{"compound": "Eu2CuH6", "space_group": "P-3m1", "method": "LDA+U", "net spin moment [μ_B/atom]": 1.53}